formula; space group; case; functional; remark; axial ⁹¹Zr hyperfine coupling b (A∥ = a + 2b) [MHz]
HfZrO4; Pc; Al on Hf's site next to C on O's site, polar orthorhombic phase, Hf and Zr in alternate (001) planes, charge 0, spin 1/2, on the O site with 2 Hf and 1 Zr at a mean 2.11 Å, about C1 symmetry, nucleus: Zr with 7 O at 2.03 to 2.78 Å and 1 C at 2.31 Å, 2.31 Å from the atom with the most spin; PBEsol on HSE06 geometries; the isotropic part lacks core polarization; -0.87
monoclinic HfO2; P21/c; Zr on Hf's site next to Zr on Hf's site, charge -1, spin 1/2, about C1 symmetry, nucleus: Zr with 7 O at 2.10 to 2.27 Å, part of the defect, 3.29 Å from the atom with the most spin; PBEsol on HSE06 geometries; "hardly checked against measurements for such a metal; the orbital term is left out, and may be large; the isotropic part lacks core polarization"; -8.98
monoclinic zirconia; P2_1/c; pair made of a substitutional N impurity at the O site and a substitutional Al impurity at the Zr site (N(O)–Al(Zr)), charge +1, spin 1/2, on the O site with 3 Zr at a mean 2.09 Å, about C1 symmetry, nucleus: Zr with 7 O at 2.01 to 2.36 Å, 3.28 Å from the atom with the most spin; PBEsol on HSE06 geometries; "this charge is never the stable one; the isotropic part lacks core polarization"; -2.35